Calculated properties

Calculations on Br1 Cl5 K2 (P2₁/c) with DFT-r2SCAN yield an electronic contribution to the dielectric constant from r2SCAN of 3.04.

With DFT-r2SCAN, we obtain for LiNbO3-type magnesium titanium trioxide an electronic contribution to the dielectric constant from r2SCAN of 4.69.

Calculations on Mg1 N3 Sr1 Ta1 (Cc) with DFT-r2SCAN yield an electronic contribution to the dielectric constant from r2SCAN of 4.92.

With DFT-r2SCAN, we obtain for I2 Na1 Rb1 (R3̄m) an electronic contribution to the dielectric constant from r2SCAN of 2.96.